Simulation summary

- added carbon atom in amorphous MoN, mean over cells, without zero-point energy: RPBE on rescaled r2SCAN geometries (remark: not checked against measurements; the glass itself settled at a saddle, which makes this unsure; leaves out a cell with no converged saddle; for H in metallic glasses such barriers are mostly above the measured ones; a learned potential made the glass) activation energy for permeation per atom, referenced to carbon in diamond 3.03 eV